| Formula | Space group | Theory | Remark | Alloy formation enthalpy from the R3m parent compounds CsGeCl3 and CsGeBr3 [meV atom⁻¹] |
|---|---|---|---|---|
| monoclinic CsGeBrCl2 | Cm, #8 | LDA | doubtful | 5.112 |
| monoclinic CsGeBr2Cl | Cm, #8 | SCAN | doubtful: it includes the strain energy of another functional's geometry | 1.825 |